First-principles data

formula & symmetry & case & theory & remark & result & expt. \\
\hline
triclinic MgNb$_{7}$V$_{7}$AsO$_{32}$ & #1 & - & r2SCAN+U & - & total magnetic moment per atom 0.00 μ_B/atom & - \\
Ba2Sr2ZnTiSb2O12 & R-3 & (11-26) surface, against: water & band alignment (HSE06, as a correction to r2SCAN+rVV10) & about 1.1 eV less on a face of like energy & depth of the valence band edge below the water oxidation level at pH 7 with the HSE06 hybrid functional 1.69 eV & - \\
tetragonal Mg$_5$PbPd$_5$Rh(001) slab & P4/mmm & - & r2SCAN & on (001), S next to Pb, H to Rh & H$_2$S dissociated-state energy with the fragments next to each other (r2SCAN meta-GGA) -0.24 eV & - \\
rhombohedral B$_4$BiO$_{12}$Sc$_3$ & R32 & - & r2SCAN & - & bulk elastic modulus 162 GPa & - \\
monoclinic RbS$_4$TiV & Cm & - & HSE06 & - & calculated E$_{gap}$ 1.13 eV & - \\
ScNi3 & P41212 & (100) surface & r2SCAN & - & vacuum work function 4.08 eV & - \\
trigonal Cs$_4$Hf$_5$O$_{12}$(0001) slab & P$\bar{3}$m1 & - & r2SCAN+rVV10 & - & surface energy γ 0.34 J/m² & - \\
rhombohedral AlCsO$_8$W$_2$ & R$\bar{3}$m & - & r2SCAN & - & depth of the electron polaron state below the conduction band minimum 2.97 eV; E$_{ST}$ (electron) 1.21 eV; depth of the self-trapped electron level on W 2.97 eV & - \\
orthorhombic BiCu$_2$S$_4$Sb & Pmn2$_1$ & scheme: MBD-FI, parts: layers & HSE06 without dispersion (on r2SCAN+rVV10's structures) & - & exfoliation energy (HSE06, no vdW correction) 31.8 meV/Å² & - \\
trigonal Au$_2$NTa$_2$ & P$\bar{3}$m1 & - & r2SCAN & - & formation energy -0.49 eV per atom & - \\
rhombohedral Cu$_3$S$_2$ & R$\bar{3}$m & - & PBEsol & - & bulk elastic modulus 102 GPa & - \\
NbNi2Pd & P21/m & - & r2SCAN & - & calculated E$_{gap}$ 0.00 eV & - \\
BaCaSiO4 & P3 & - & r2SCAN & - & bulk elastic modulus 90 GPa & - \\
rhombohedral Er$_3$Si$_2$Zn$_6$ & R$\bar{3}$m & - & r2SCAN & - & bulk elastic modulus 89 GPa & - \\
cubic As$_7$Tc$_3$ & Im$\bar{3}$m & - & r2SCAN+rVV10 & - & V/N 16.7 Å³ per atom & - \\
zinc-blende BeS & F-43m & - & r2SCAN & - & formation energy -1.22 eV per atom & formation enthalpy = -56 kcal/mol (zincblende, 298.15 K, solution calorimetry) \\
1T''-NbTe$_2$ & - & - & r2SCAN+rVV10 & - & total magnetic moment per atom 0.00 μ_B/atom & - \\
tetragonal Fe$_3$Mn$_2$O$_2$ & I4/mmm & - & r2SCAN & - & formation energy -0.91 eV per atom & - \\
corundum-type O$_3$Rh$_2$ & - & - & r2SCAN & - & V/N 10.6 Å³ per atom & - \\
HfSiO4 & I41/amd & interstitial H & the study of a defect (r2SCAN, against HSE06's band edges) & - & energy of formation of the defect with the Fermi energy at the gap centre, in the growth limit that favours it 1.79 eV & - \\
Hf3NbGaGe7 & Imm2 & - & r2SCAN & - & V/N 17.4 Å³ per atom & - \\
Zn2GaPN4 & Pm & - & r2SCAN & - & total magnetic moment per atom 0.00 μ_B/atom & - \\
orthorhombic AlCsTe$_4$Zn$_2$ & C222$_1$ & - & DD-r2SCANH with spin-orbit coupling & - & offset of the lowest direct gap above the band gap computed with DD-r²SCANH 0.04 eV & - \\
cubic AgCu$_4$Th & F$\bar{4}$3m & - & r2SCAN & - & density ρ 10.47 g/cm3; energy relative to competing phases -20 meV/atom; cohesive energy 4.23 eV per atom; electronic density of states at the Fermi level N(E$_F$) 0.51 per eV per atom & - \\